Calculated properties

gaseous ReF6, name: rhenium hexafluoride by ωB97X-D3(BJ) → shortest centre–ligand Re–F bond distance 1.825 Å, longest Re–F distance from the central atom to a ligand 1.845 Å, smallest F–Re–F valence angle 88 deg, largest ∠F–Re–F 180 deg